DFT results

r2SCAN with HSE06 band edges predicts that HfZr on an a-HfO2 substrate (remark: a learned potential made the glass; doubtful) has a Schottky barrier to the valence band of 4.35 eV. r2SCAN with hybrid band edges predicts that a-La0.7Zr0.3ON0.43 on a 4H-SiC substrate (remark: a learned potential made the glass) has an Ev(4H-SiC) - Ev(La0.7Zr0.3O1N0.43) of 0.428 eV. r2SCAN with HSE06 band edges predicts that TiZr on an a-ZrO2 substrate (remark: a learned potential made the glass; doubtful) has a Schottky barrier to the valence band of 4.20 eV. r2SCAN with hybrid band edges gives a-Al0.5Zn0.5O0.91N0.23 on a GaN substrate (remark: a learned potential made the glass) an Ev(GaN) - Ev(Al0.5Zn0.5O0.91N0.23) of 0.484 eV.